## ZB GaAs, carbon dopant on an arsenic site (CAs), charge -1, no free-carrier scattering
r²SCAN + T-matrix and Boltzmann transport results
remark: this method missed its lab check on dopants that give free carriers; the defect's scattering is probably a little low
defect concentration n_d that lowers κ_L by 10% at 300 K: 2e+19 cm^-3
defect concentration n_d that lowers κ_L by 50% at 300 K: 3.8e+20 cm^-3

## monoclinic Ga2O3, hydrogen dopant on an oxygen site (HO), threefold (two tetrahedral Ga neighbors) O site, charge +1, no free-carrier scattering, averaged over directions
HSE06 (partly with r²SCAN force constants) + T-matrix and Boltzmann transport results
remark: the same calculation in r2SCAN missed its lab check on dopants that give free carriers; the defect's scattering is probably a little low
defect concentration n_d that lowers κ_L by 10% at 300 K: 1.3e+20 cm^-3